Compound & Symmetry & System & Method & Remark & Result \\
\hline
Ta$_{2}$GeO$_{2}$ & - & nanosheet & DFT-PBE & - & DOS within ~0.2 eV of E$_{F}$ 0.648 states/eV per atom \\
PbWO5 & Pm & on the lattice of HfWO5 & DFT-PBEsol & doubtful & directional harmonic mean hole mass ⟨1/m$_{h}$*⟩⁻¹ 2.385 m₀ \\
CdPbSeTe & R3m & - & DFT-r2SCAN & - & electron band mass 0.46 m₀ \\
Zn4SeSTe2 & P2/m, No. 10 & - & DFT-PBEsol & - & crystal density 6.586 g/cm^3; mean NN distance 2.643 Å; unit-cell parameter a 6.547 Å; b 3.776 Å; c-axis lattice parameter 6.759 Å; lattice angle β of the conventional cell 108.7 deg \\
WTa$_{3}$O$_{8}$ & Pmmm & -1.6% [100] uniaxial strain & LAK & - & calculated band gap 0.00 eV \\
SbGaSeTe$_{2}$ & R3m & - & PBE+D3(BJ) & - & DOS within ~0.2 eV of E$_{F}$ 0.182 states/eV per atom \\
In$_{6}$Ga$_{2}$Se$_{5}$S$_{3}$ & P3m1 & +1.5% [1$\bar{1}$00] uniaxial strain & PBE+D3(BJ) & - & electron band mass 0.08 m₀ \\
La$_{3}$FeAl$_{2}$O$_{9}$ & P4/mmm & - & DFT (LDA) & - & total magnetic moment per atom 0.16 μB/atom \\